RPBE//r2SCAN+rVV10 run on pristine anatase TiO₂(101), reaction Ti* + WCl6(g) → [1 W in Ti's place, with 2 Cl adsorbed]* + TiCl4(g) at a top Ti atom (originally bonded to 5 O), lateral cell area of 1.55 nm² (remark: not checked against measurements) finished: reaction energy of the conversion = -1.09 eV